Task: estimate the GGA-PBEsol result for Al-substituting Mo at the [001] symmetric tilt Σ5 (310) grain boundary in CsCl-type NiAl (one impurity atom per 0.78 nm²) (remark: not checked against measurements).
Answer: Rice-Wang ΔW_sep per solute, most favorable free-surface site on either side of the fracture (< 0 embrittling) 0.16 eV

Task: estimate the GGA-PBEsol result for O at the Rh(111)/β-Si3N4(0001) coincidence interface (A = 1.56 nm² per solute, coincidence lattice of 25:3 surface meshes, azimuthal rotation 30°, Si3N4 strained by 2% and 2%) (remark: the same calculation in r2SCAN missed its lab check; an idealized interface, with no sites tried inside the Si3N4; includes a transfer of charge that parted faces wouldn't have).
Answer: Rice-Wang change in work of separation per solute atom, solute on the Si3N4 fracture surface (negative if embrittling) 0.16 eV

Q: What does RPBE give for Bi at the coincidence interface of Cu(111) with Ta-terminated WC-type TaN(0001) (one solute atom per 0.66 nm², matched at 4:3 surface cells, rotated by 30°, TaN strained by -0.6% and -0.6%) (remark: the same calculation in r2SCAN missed its lab check; an idealized interface, with no sites tried inside the TaN; the conductor would break within itself first)?
A: The Rice-Wang change in work of separation per solute atom, solute on the TaN fracture surface (negative if embrittling) is -3.32 eV.

Q: What does r²SCAN give for Ta at the Σ7 (0001) twist GB in hcp Ru (one impurity atom per 1.33 nm²) (remark: only its sign was checked against measurements)?
A: The Rice-Wang embrittlement energy per solute atom, signed negative for embrittlers and positive for cohesion enhancers, solute not redistributed after cleavage is -0.02 eV and the W_sep(segregated) − W_sep(clean), as-cleaved solute position is 0.00 J m-2.

Q: What does GGA-PBEsol give for Ge solute atom at a CSL interface of Cu(111) and Ru(0001) (0.72 nm² of interface per solute atom, supercell with 13:12 surface cells, rotation angle 16.1°, in-plane strains in Ru of -2.7% and -2.7%) (remark: the same calculation in r2SCAN missed its lab check; an idealized interface, with no sites tried inside the Ru; the conductor would break within itself first)?
A: The free-surface minus interface segregation energy per solute atom (Rice-Wang, negative = embrittling), with the solute on the Cu fracture surface is -0.35 eV.

Q: What does RPBE give for Mo at the Σ5 (001) twist grain boundary in fcc Rh (one solute atom per 0.72 nm²) (remark: only its sign in r2SCAN was checked against measurements)?
A: The Rice-Wang ΔW_sep per solute, most favorable free-surface site on either side of the fracture (< 0 embrittling) is -0.19 eV.

Q: What does GGA-PBEsol give for As substituting for Si at the coincidence interface of Si-terminated CoSi2(111) with Ti(0001) (one solute atom per 0.86 nm², matched at 7:12 surface cells, rotated by 10.9°, Ti strained by -2.2% and -2.2%) (remark: the same calculation in r2SCAN missed its lab check; an idealized interface, with no sites tried inside the Ti; the partner has distorted; the fracture surfaces are metastable; the interface was relaxed in a higher electronic state; the conductor would break within itself first)?
A: The free-surface minus interface segregation energy per solute atom (Rice-Wang, negative = embrittling), with the solute on the Ti fracture surface is -0.86 eV.

Q: What does GGA-PBEsol give for Zr at the Σ7 symmetric tilt grain boundary of bcc Mo with boundary plane (321) and tilt axis [-111] (one impurity atom per 0.93 nm²) (remark: only its sign in r2SCAN was checked against measurements)?
A: The Rice-Wang ΔW_sep per solute, most favorable free-surface site on either side of the fracture (< 0 embrittling) is -0.14 eV.

Task: estimate the r²SCAN result for H at the Σ3 (112)[1-10] symmetric tilt grain boundary in fcc Al (one solute atom per 0.78 nm²) (remark: only its sign was checked against measurements).
Answer: Rice-Wang ΔW_sep per solute, most favorable free-surface site on either side of the fracture (< 0 embrittling) -0.48 eV and solute-induced change in work of separation, with the solute at its most stable site on either fracture surface -0.10 J m-2

Task: estimate the GGA-PBEsol result for S replacing Si at the Σ5 (210) symmetric tilt boundary about [001] in fluorite-structured NiSi2 (one impurity atom per 1.30 nm²) (remark: not checked against measurements; the cut leaves faces that lie above the crystal's plain ones).
Answer: Rice-Wang embrittlement energy per solute atom, signed negative for embrittlers and positive for cohesion enhancers, solute not redistributed after cleavage -1.02 eV

Task: estimate the r²SCAN result for Ge at the Mo(001)/TiN(001) coincidence interface (A = 0.79 nm² per solute, coincidence lattice of 8:9 surface meshes, azimuthal rotation 45°, TiN strained by -0.7% and -0.7%) (remark: this method missed its lab check; an idealized interface, with no sites tried inside the TiN).
Answer: free-surface minus interface segregation energy per solute atom (Rice-Wang, negative = embrittling), with the solute on the Mo fracture surface -0.68 eV and change in the Griffith work of interfacial separation due to the solute (solute on the Mo fracture surface) -0.14 J m-2

Task: estimate the r²SCAN result for antimony substituted for silicon at the (110) twin boundary in MnP-structured NiSi (one impurity atom per 0.68 nm²) (remark: not checked against measurements; the fracture surfaces are metastable).
Answer: Rice-Wang embrittlement energy per solute atom, signed negative for embrittlers and positive for cohesion enhancers, solute not redistributed after cleavage -1.01 eV, W_sep(segregated) − W_sep(clean), as-cleaved solute position -0.24 J m-2 and FS segregation energy of the solute from a substitutional site in bulk NiSi, solute remaining at the site exposed by cleavage (negative = bound) -1.23 eV

Q: What does rev-vdW-DF2 give for Al at the coherent Cu(111)–2 ML h-BN interface (A = 0.66 nm² per solute, coincidence lattice of 1:1 surface meshes, azimuthal rotation 0°, BN strained by 0.7% and 0.7%) (remark: the same calculation in r2SCAN missed its lab check; an idealized interface, with no sites tried inside the BN)?
A: The free-surface minus interface segregation energy per solute atom (Rice-Wang, negative = embrittling), with the solute on the Cu fracture surface is -0.06 eV.

Q: What does RPBE give for O segregated to the coincidence interface between Rh(111) and TiN(001) (A = 1.00 nm² per solute, coincidence lattice of 16:11 surface meshes, azimuthal rotation 4.3°, TiN strained by 2.4% and -0.8%) (remark: the same calculation in r2SCAN missed its lab check; an idealized interface, with no sites tried inside the TiN)?
A: The free-surface minus interface segregation energy per solute atom (Rice-Wang, negative = embrittling), with the solute on the Rh fracture surface is -1.30 eV.

Task: estimate the r²SCAN result for Si-for-Al substitution at the CSL interface of Al3Sc(111) and N-terminated TiN(111) (A = 0.87 nm² per solute, coincidence lattice of 1:4 surface meshes, azimuthal rotation 0°, TiN strained by -3.4% and -3.4%) (remark: this method missed its lab check; an idealized interface, with no sites tried inside the TiN; the conductor would break within itself first).
Answer: Rice-Wang change in work of separation per solute atom, solute on the Al3Sc fracture surface (negative if embrittling) -0.40 eV and segregation-induced change in W_sep per unit area (solute staying on the Al3Sc fracture surface) -0.07 J m-2

Q: What does GGA-PBEsol give for interstitial H at the coincidence interface of Si-terminated CoSi2(111) with β-Si3N4(0001) (one solute atom per 0.49 nm², matched at 4:1 surface cells, rotated by 0°, Si3N4 strained by -1.2% and -1.2%) (remark: the same calculation in r2SCAN missed its lab check; an idealized interface, with no sites tried inside the Si3N4; the fracture surfaces are metastable)?
A: The Rice-Wang change in work of separation per solute atom, solute on the CoSi2 fracture surface (negative if embrittling) is 0.10 eV.

Q: What does GGA-PBEsol give for Cl at the Rh/SiO2 coincidence phase boundary, (111) plane of Rh against the O-terminated (0001) plane of α-quartz SiO2 (A = 0.81 nm² per solute, coincidence lattice of 13:4 surface meshes, azimuthal rotation 13.9°, SiO2 strained by -1.5% and -1.5%) (remark: the same calculation in r2SCAN missed its lab check; an idealized interface, with no sites tried inside the SiO2; a lower, rearranged form isn't counted; the fracture surfaces are metastable; the bare oxygen-rich face may have a lower form)?
A: The free-surface minus interface segregation energy per solute atom (Rice-Wang, negative = embrittling), with the solute on the Rh fracture surface is -3.69 eV.

Task: estimate the GGA-PBEsol result for B at the Mo(110)/Si-terminated 3C-SiC(111) coincidence interface (A = 0.84 nm² per solute, coincidence lattice of 6:5 surface meshes, azimuthal rotation 19.5°, SiC strained by 2.3% and 0.2%) (remark: the same calculation in r2SCAN missed its lab check; an idealized interface, with no sites tried inside the SiC).
Answer: free-surface minus interface segregation energy per solute atom (Rice-Wang, negative = embrittling), with the solute on the Mo fracture surface -0.58 eV

Task: estimate the GGA-PBEsol result for S substituting for Si at the metastable form of the coincidence interface of Si-terminated NiSi2(111) with O-terminated α-quartz SiO2(0001) (one solute atom per 0.88 nm², matched at 7:4 surface cells, rotated by 19.1°, SiO2 strained by 2.4% and 2.4%) (remark: the same calculation in r2SCAN missed its lab check; an idealized interface, with no sites tried inside the SiO2; the partner has distorted; the clean interface may be only metastable; the two sides sheared, so it depends on the coverage; the fracture surfaces are metastable; the conductor would break within itself first; the bare oxygen-rich face may have a lower form).
Answer: Rice-Wang change in work of separation per solute atom, solute on the NiSi2 fracture surface (negative if embrittling) -1.60 eV

Q: What does r²SCAN give for substitutional Mn on the Al site at the Σ3 (111)[1-10] symmetric tilt grain boundary of CsCl-type IrAl (one impurity atom per 0.62 nm²) (remark: not checked against measurements; the fracture surfaces are metastable)?
A: The Rice-Wang embrittlement energy per solute atom, signed negative for embrittlers and positive for cohesion enhancers, solute not redistributed after cleavage is 0.40 eV, the W_sep(segregated) − W_sep(clean), as-cleaved solute position is 0.10 J m-2 and the FS segregation energy of the solute from a substitutional site in bulk IrAl, solute remaining at the site exposed by cleavage (negative = bound) is 0.33 eV.

Task: estimate the GGA-PBEsol result for W substituting for Ru at the Σ3 (111)[1-10] symmetric tilt grain boundary in CsCl-type RuAl (one solute atom per 0.62 nm²) (remark: not checked against measurements; the fracture surfaces are metastable).
Answer: Rice-Wang ΔW_sep per solute, most favorable free-surface site on either side of the fracture (< 0 embrittling) -1.43 eV

Task: estimate the r²SCAN result for substitutional Mn on the Al site at the Σ3 (112)[1-10] symmetric tilt grain boundary of CsCl-type RhAl (one impurity atom per 0.87 nm²) (remark: not checked against measurements).
Answer: Rice-Wang ΔW_sep per solute, most favorable free-surface site on either side of the fracture (< 0 embrittling) 0.14 eV, solute-induced change in work of separation, with the solute at its most stable site on either fracture surface 0.03 J m-2 and ΔE_seg,surf vs substitutional site in bulk RhAl, most stable site on either fracture surface, negative if bound 0.10 eV

Task: estimate the RPBE result for P substituting for Mo at the coincidence interface of tetragonal MoSi2(110) with Ti-terminated TiN(111) (one solute atom per 0.71 nm², matched at 4:9 surface cells, rotated by 0.1°, TiN strained by 0.9% and 0.6%) (remark: the same calculation in r2SCAN missed its lab check; an idealized interface, with no sites tried inside the TiN; the conductor would break within itself first).
Answer: Rice-Wang change in work of separation per solute atom, solute on the TiN fracture surface (negative if embrittling) -2.41 eV

Q: What does RPBE give for Mg segregated at the Σ5 (310)[001] symmetric tilt grain boundary in fcc Cu (one impurity atom per 0.81 nm²) (remark: only its sign in r2SCAN was checked against measurements)?
A: The Rice-Wang embrittlement energy per solute atom, signed negative for embrittlers and positive for cohesion enhancers, solute not redistributed after cleavage is 0.33 eV.